crystal	space group	system	theory	remark	magnetic moment per atom [μ_B/atom]
Hf2PtAu	-	film with its surfaces parallel to the (001) planes, about 13 Å thick, orientation given in the ordered crystal's axes, with titanium in place of the outermost hafnium	HSE06 hybrid DFT	-	0.17
Fe3CoPtNi	Amm2, No. 38	-	GAM	-	1.89
VMnRuZn	F-43m, No. 216	-	r2SCAN+rVV10	doubtful	0.51
CsCuF3	P4/mbm, No. 127	-	HSE06 hybrid DFT	-	0.20
(110)-oriented Ti3Co2 surface	P4/mmm, No. 123	8.3 Å thick film	r2SCAN+rVV10	doubtful	0.13
(010)-oriented V2FePt3 surface	Cmmm, No. 65	11.3 Å thick film	r2SCAN+rVV10	not the ground state; doubtful	0.62
SrCo2PAs	I4mm	(100) surface, 5.7 Å film	r2SCAN meta-GGA	-	0.25
HfFePtAl	F-43m, No. 216	-	HSE06 hybrid DFT	-	0.27
copper(II) tantalate	P-1, No. 2	-	r2SCAN+SOC	not the ground state	0.11
V3Mn2ReCo3Pt3	P-1	-	r2SCAN meta-GGA	doubtful	0.60
(100)-oriented Y3Fe2B2N3 surface	I4/mmm, No. 139	3.4 Å thick film	DFT (PBEsol)	-	0.40
CsCrSe2	R-3m	(11-20) surface, 7.7 Å film	HISS	-	0.75